Q: What does HSE06 give for alluaudite-like NaCo3(HAsO4)2(AsO4)?
A: The calculated least direct gap is 3.95 eV.

Q: What does r2SCAN give for In2SnMoO8 (Cmmm)?
A: The calculated least direct gap is 1.63 eV and the calculated band gap with spin-orbit coupling is 1.27 eV.

Q: What does r2SCAN give for CsBiCr2O8 (P-3)?
A: The calculated least direct gap is 2.59 eV and the calculated band gap with spin-orbit coupling is 2.24 eV.

Task: estimate the HSE06 result for C10H10CaO8S2 (P-1).
Answer: calculated least direct gap 3.72 eV and calculated band gap with spin-orbit coupling 3.72 eV

Q: What does HSE06 give for SbPSe3 (Pnma)?
A: The calculated least direct gap is 0.97 eV, the calculated band gap with spin-orbit coupling is 0.71 eV and the calculated least direct gap with spin-orbit coupling is 0.95 eV.

Q: What does r2SCAN+rVV10 give for CsCeGeSe4 (P21)?
A: The calculated least direct gap is 0.91 eV.

Q: What does HSE06 give for Rb3TlTe4 (Immm)?
A: The calculated least direct gap is 0.79 eV, the calculated band gap with spin-orbit coupling is 0.42 eV and the calculated least direct gap with spin-orbit coupling is 0.58 eV.

Task: estimate the HSE06 result for RaBiO2Br (Cmcm).
Answer: calculated least direct gap 4.12 eV, calculated band gap with spin-orbit coupling 3.82 eV and calculated least direct gap with spin-orbit coupling 3.86 eV

Q: What does HSE06 give for Sr9Cu2Zn4O14 (C2/m)?
A: The calculated least direct gap is 3.68 eV and the calculated band gap with spin-orbit coupling is 3.61 eV.

Q: What does HSE06 give for barium tellurate (BaTeO4) (Pbcn)?
A: The calculated least direct gap is 4.22 eV, the calculated band gap with spin-orbit coupling is 4.22 eV and the calculated least direct gap with spin-orbit coupling is 4.22 eV.

Q: What does HSE06 give for wurtzite beryllium oxide (P63mc)?
A: The calculated least direct gap is 9.58 eV and the calculated band gap with spin-orbit coupling is 9.58 eV.
Experiment gives BeO (P63mc) a band gap of 10.59 eV (wurtzite) and a band gap of 10.5 eV.

Q: What does HSE06 give for Zn2Ge3O8 (P4332)?
A: The calculated least direct gap is 4.63 eV and the calculated band gap with spin-orbit coupling is 4.58 eV.